DFT results

PW91 predicts that α-Sn [Fd-3m, cubic] has a mean density of states in a window of roughly ±0.2 eV centred on E$_{F}$ of 0.065 states/eV per atom.
revTPSS gives TiTa [Cmmm] a mean density of states in a window of roughly ±0.2 eV centred on E$_{F}$ of 1.633 states/eV per atom and an average band velocity magnitude at E$_{F}$ of 3.808 10⁵ m/s.
PBEsol gives tetragonal Ba2RuSnO6 [#123] a mean density of states in a window of roughly ±0.2 eV centred on E$_{F}$ of 0.381 states/eV per atom, a spin polarization P close to the Fermi level of -1.90 % and a largest single-site spin moment (m$_{max}$) of 1.135 Bohr magnetons.
PBE+D3(BJ) gives trigonal VPt$_{2}$Se$_{4}$Te$_{2}$ [P-3m1, trigonal] (biaxially strained by +1% in the (0001) plane) a mean density of states in a window of roughly ±0.2 eV centred on E$_{F}$ of 0.516 states/eV per atom, a spin polarization P close to the Fermi level of 68.69 %, a largest single-site spin moment (m$_{max}$) of 1.683 Bohr magnetons, a strain energy E$_{s}$ of 1.852 meV/atom and a half-trace of the in-plane stress tensor (compression negative) of 1.359 GPa.
When Ni (Fm-3m) is measured, the shear modulus is 76 GPa (typical value), the Young's modulus is 207 GPa (fcc, average) and the C11 is 250.8 GPa (fcc, single crystal, 300 K, adiabatic). PBE gives fcc Ni a mean density of states in a window of roughly ±0.2 eV centred on E$_{F}$ of 1.698 states/eV per atom, an average band velocity magnitude at E$_{F}$ of 2.770 10⁵ m/s, a spin polarization P close to the Fermi level of -79.79 %, a G$_{VRH}$ of 93.30 GPa, a Hill Young's modulus E$_{H}$ of 241.6 GPa and a C$_{11}$ of 274.1 GPa.
PBE gives rhombohedral CSi$_{3}$ [R3m, rhombohedral] a mean density of states in a window of roughly ±0.2 eV centred on E$_{F}$ of 0.184 states/eV per atom and an average band velocity magnitude at E$_{F}$ of 6.543 10⁵ m/s.
PBEsol gives tetragonal Sr$_{2}$TiRuO$_{6}$ [I4/m, tetragonal] (remark: doubtful) a mean density of states in a window of roughly ±0.2 eV centred on E$_{F}$ of 0.545 states/eV per atom.
AM05 gives tetragonal Hg$_{2}$STe [P4/nmm, tetragonal] (under an applied pressure of 3 GPa) a mean density of states in a window of roughly ±0.2 eV centred on E$_{F}$ of 0.447 states/eV per atom.
GFN1-xTB (tight binding) gives a sheet of NbSSe a mean density of states in a window of roughly ±0.2 eV centred on E$_{F}$ of 1.534 states/eV per atom.
LDA gives rhombohedral Ag$_{2}$I$_{3}$ [R-3c, rhombohedral] (under an applied pressure of 3 GPa) (remark: doubtful: it relaxed to a cell whose proportions differ from the given one's by over 8%) a mean density of states in a window of roughly ±0.2 eV centred on E$_{F}$ of 0.881 states/eV per atom.
PBE gives tetragonal Co$_{2}$NiZn [P4/mmm, tetragonal] a mean density of states in a window of roughly ±0.2 eV centred on E$_{F}$ of 1.243 states/eV per atom, an average band velocity magnitude at E$_{F}$ of 2.402 10⁵ m/s, a spin polarization P close to the Fermi level of -71.98 % and a largest single-site spin moment (m$_{max}$) of 1.537 Bohr magnetons.
PBEsol predicts that tetragonal Hf$_{2}$N [P4$_{2}$/mnm, tetragonal] (under an applied pressure of 8 GPa) has a mean density of states in a window of roughly ±0.2 eV centred on E$_{F}$ of 0.414 states/eV per atom.
r2SCAN predicts that tetragonal Sr$_{2}$ZrNbO$_{6}$ [P4/mmm, tetragonal] has a mean density of states in a window of roughly ±0.2 eV centred on E$_{F}$ of 0.229 states/eV per atom.
PBEsol predicts that rocksalt TaC [Fm-3m, cubic] has a mean density of states in a window of roughly ±0.2 eV centred on E$_{F}$ of 0.311 states/eV per atom and an average band velocity magnitude at E$_{F}$ of 9.643 10⁵ m/s.
PBEsol predicts that a sheet of HfZrTaS$_{6}$ (under an in-plane biaxial strain of +1.5%) has a mean density of states in a window of roughly ±0.2 eV centred on E$_{F}$ of 0.364 states/eV per atom.
LDA predicts that cubic perovskite CaNbO$_{3}$ (remark: doubtful) has a mean density of states in a window of roughly ±0.2 eV centred on E$_{F}$ of 0.236 states/eV per atom.
PBE predicts that tetragonal Ba$_{2}$FeNbO$_{6}$ [P4/mmm, tetragonal] (biaxially strained by -0.8% in the (110) plane) has a mean density of states in a window of roughly ±0.2 eV centred on E$_{F}$ of 0.214 states/eV per atom, a spin polarization P close to the Fermi level of -51.74 %, a largest single-site spin moment (m$_{max}$) of 3.813 Bohr magnetons, a strain energy E$_{s}$ of 1.401 meV/atom and a half-trace of the in-plane stress tensor (compression negative) of -2.058 GPa.
RPBE predicts that tetragonal Pt$_{2}$Si (+2.4% biaxial strain in (110), no Poisson relaxation) has a mean density of states in a window of roughly ±0.2 eV centred on E$_{F}$ of 0.263 states/eV per atom and an average band velocity magnitude at E$_{F}$ of 10.27 10⁵ m/s.
LDA gives TaMoN2 [P-3m1] (+1.6% biaxial strain in the (10-10) plane) a mean density of states in a window of roughly ±0.2 eV centred on E$_{F}$ of 0.402 states/eV per atom and an average band velocity magnitude at E$_{F}$ of 5.942 10⁵ m/s.
rev-vdW-DF2 predicts that orthorhombic ScBN$_{2}$ [Amm2, orthorhombic] (lattice parameters set to AlBN$_{2}$ values) has a mean density of states in a window of roughly ±0.2 eV centred on E$_{F}$ of 0.099 states/eV per atom.
r2SCAN predicts that rhombohedral LaRuFe$_{2}$O$_{6}$ [R3, rhombohedral] has a mean density of states in a window of roughly ±0.2 eV centred on E$_{F}$ of 0.421 states/eV per atom, a spin polarization P close to the Fermi level of -99.51 % and a largest single-site spin moment (m$_{max}$) of 3.860 Bohr magnetons.
r2SCAN+rVV10 gives a sheet of TaSn$_{3}$Se$_{8}$ (under an in-plane biaxial strain of +3%) (remark: doubtful) a mean density of states in a window of roughly ±0.2 eV centred on E$_{F}$ of 0.253 states/eV per atom.
r2SCAN predicts that hexagonal CaPd$_{5}$ [P6/mmm, hexagonal] (biaxially strained by +0.8% in the (0001) plane) has a mean density of states in a window of roughly ±0.2 eV centred on E$_{F}$ of 0.838 states/eV per atom, a strain energy E$_{s}$ of 1.384 meV/atom and a half-trace of the in-plane stress tensor (compression negative) of 1.574 GPa.
LDA gives orthorhombic TiTaSi$_{2}$ [Pmm2, orthorhombic] a mean density of states in a window of roughly ±0.2 eV centred on E$_{F}$ of 0.582 states/eV per atom.